Simulation summary

| compound | theory | remark | result |
|---|---|---|---|
| 3C-Ag(110) grown on orthorhombic InPO₄(112), lattice match 2 | r2SCAN+rVV10 | this method failed a lab check: work of separation | work of separation 0.917 J/m² |
| H-phase Ti₂AlN(0001) grown on rhombohedral InSe(0001) | r2SCAN+rVV10 | this method failed a lab check: work of separation | work of separation 2.40 J/m² |
| P21/c XeF4(100) on P63/mmc MoSe2(0001) | r2SCAN+rVV10 | - | work of separation 0.204 J/m²; shortest distance across 3.01 Å; interface dipole 0.270 eV |
| B1 MgO(100) grown on orthorhombic Ag₃PS₄(100) | r2SCAN+rVV10 | - | work of separation 0.479 J/m²; shortest distance across 2.38 Å; interface dipole -0.0644 eV |